Computed values

EtSH adsorbed on β-Si3N4(0001) with 6.0 Cl and 6.0 NH per nm², not dissociated, surface concentration 0.67E14 cm-2 by r2SCAN+rVV10 (remark: not checked against measurements) -> adsorbate binding energy Eb (more negative = stronger binding) -0.28 eV
gaseous GaMe2(thf), name: dimethyl(tetrahydrofuran)gallium by ωB97M-V//ωB97X-D3(BJ) (remark: not checked against measurements) -> AIE 4.58 eV
Si–O bond cleavage by aqueous HF2⁻ in the low-k organosilicate cluster model Si(CH3)(OH)2-OSi(OH)3, microsolvated by 3 extra waters, 1 mol/L etchant, associative route by ωB97M-V/SMD//B3LYP-D4 (remark: this method missed its lab check) -> log10 of the pseudo-first-order Eyring rate constant per bond in s⁻¹ at 25 °C and 1 mol/L etchant 4.4
gallium antimonide, vacancy on Ga's site, in the q = -3 charge state by PBEsol (remark: from a small supercell, whose images affect the defect strongly; a lower structure may have been missed; this charge state may not be the stable one) -> d(vac–Sb) for the 4 Sb atoms closest to the vacancy 2.27 angstrom